With r2SCAN ΔSCF on HSE06 geometries, we obtain for a Si atom (bonded to 4 Si at 2.32 to 2.37 Å; 3.2 Å from the defect's centre; 7.9 Å into the Si from the other interface) at interstitial H (charge +1; 8.3 Å into the Si from the interface) in a stack of Si3N4-covered Si(001) (remark: atoms' shifts narrowly missed their lab check; one small model of the interface; the frozen core made Si's shifts 12% too large in test molecules) a Si 2p binding energy minus its mean over interior atoms of the silicon without the defect of 0.39 eV. With PBE0-D3(BJ)//ωB97X-D3(BJ), we obtain for the gas-phase dissociative ionization e⁻ + InCl2(hfac) → InCl(hfac)⁺ + Cl + 2 e⁻ (hfac: hexafluoroacetylacetonato) (remark: not checked against measurements) a reaction threshold energy from thermochemistry at 0 K of 11.50 eV. Calculations on a complex of a boron atom occupying a gallium lattice site and an iron atom occupying a gallium lattice site in wurtzite gallium nitride in P6_3mc (charge 0, C1 symmetry, local vibrational mode: the 3rd highest of 7) with RPBE at r2SCAN's lattice (remark: may lie within the host's longitudinal optical band) yield an ω_harm of 747 cm⁻¹. With HISS, we obtain for V_Ga near the interface of HfO2 with the (0001) face of GaN (GaN (0001) Ga-face against HfO2, interface 1, 6.1 Å into GaN, site bonded to 4 N) (remark: one site in one model; the defect moves or rebonds away from this site; the same calculation in HSE06 missed its lab check) a +4/+3 trap level above the GaN valence band edge of 0.76 eV and a +3/0 trap level above the GaN valence band edge of 1.24 eV. With r2SCAN molecular dynamics, we obtain for one impact of a neutral 25 eV Xe atom on Br-terminated Si(100)-(2×1) (one Br per dimer atom) (at normal incidence onto a 0 K slab, aimed 0.1 Å from the highest Si, flight line 0.77 Å from Br (2.1 Å above the top) and 0.10 Å from Si (at the top), depth below the top host atom, heights above it negative) (remark: one trajectory, not a mean) a kinetic energy carried by the projectile 1.3 fs into the trajectory of 25.02 eV, a kinetic energy carried by the projectile 11.6 fs into the trajectory of 24.99 eV, a kinetic energy carried by the projectile 22.3 fs into the trajectory of 24.55 eV, a kinetic energy carried by the projectile 33.3 fs into the trajectory of 21.82 eV, a kinetic energy carried by the projectile 45.8 fs into the trajectory of 12.05 eV and a kinetic energy carried by the projectile 48.8 fs into the trajectory of 9.59 eV. With HSE06 hybrid DFT, we obtain for a complex of a beryllium atom occupying a gallium lattice site and a tin atom occupying a gallium lattice site in monoclinic gallium oxide (lowest formation energy configuration for each q) (remark: not checked against measurements) an Ω_rel at q = 0 of -1.3 Å³, a slope of the defect formation energy versus biaxial strain in the (001) plane (tensile positive) for charge state 0 of 22 meV/% and a ∂E_form/∂ε for [100] uniaxial loading with free lateral relaxation, tensile strain positive, charge 0 of -6 meV/%. With r2SCAN meta-GGA, we obtain for a zinc vacancy in cubic zinc sulfide (total magnetic moment 1 μB for q = -1 and 0 μB for q = -2) (remark: one charge is never the lowest (negative U); less sure for a partly filled level; such energies were too low in their lab check) an E_em for electron capture at q = -1 (vertical, if radiative) of 1.95 eV, a vertical electron photoionization energy of the defect in charge state -2 of 2.24 eV, an E_em^vert (h⁺ capture, initial q = -2) of 0.47 eV and a vertical optical transition energy for hole ionization at q = -1 of 0.76 eV. With RPBE//r2SCAN+rVV10, we obtain for the removal of one surface atom as GeBr(g) on H-terminated Ge(111) surface, one H atop each top Ge atom, after Br substitution of 4.8 H nm⁻² (simulation cell with a 1.25 nm² cross-section parallel to the surface) (remark: not checked against measurements; an upper bound) a lowest removal energy found among the sites, with any ligands supplied by the surface of 3.13 eV. Calculations on the band of the C-H stretch of CH3 bonded to Ru and Si (the lower in wavenumber of 2 such; 2 modes per cell) at the reacting site before the step SiMe3* → SiMe2* + Me* (earlier: SiMe3(NMe2) dissociates at its bond to NMe2) on bare ruthenium (0001) substrate (cell covering 1.0 square nanometres) with DFT (PBEsol) (remark: such values missed their lab check in r2SCAN+rVV10) yield an intensity-weighted average harmonic wavenumber of 2366 cm⁻¹. Calculations on SiH3Cl on the Co/Si-terminated CoSi(100) surface at an initial Si adatom coverage of 13.7 nm⁻² (1.17 nm² of surface per periodic cell) with r2SCAN+rVV10//rev-vdW-DF2 (remark: the same calculation in rev-vdW-DF2 missed its lab check on clean surfaces; it may split as it lands; the slab's lower magnetic state isn't used; it binds differently on the clean surface) yield a ΔE_ads relative to the clean surface (positive = weaker adsorption) of 1.43 eV. With PBEsol ΔSCF on r2SCAN+rVV10 geometries, we obtain for a surface Ti atom (bonded to 5 O, and to F of the adsorbate; 0.8 Å below the adsorbate-free surface's top heavy atom) beside intact adsorbed HF on clean anatase TiO2(101) (adsorbed at a surface density of 0.86 × 10¹⁴ per cm²) (remark: its lab check passed, but had no case like this; less sure for a transition metal in a compound) a titanium 2p3/2 core-electron binding energy shift (ΔCEBE) from the same level in the substrate of 0.04 eV. Calculations on an N atom (bonded to N) of intact adsorbed N2O on F-terminated monoclinic HfO2(001) (7.6 bridging F/nm²) (adsorbed at a surface density of 0.95 × 10¹⁴ per cm²) with HSE06 ΔSCF on r2SCAN+rVV10 geometries (remark: not checked against measurements; one of several forms of this termination; the surface is metastable, as it has a lower form; less sure, as electrons probably drifted into a level that the hole pulls down) yield a N 1s binding energy shift relative to N bonded to N in gas-phase N2O of -0.21 eV.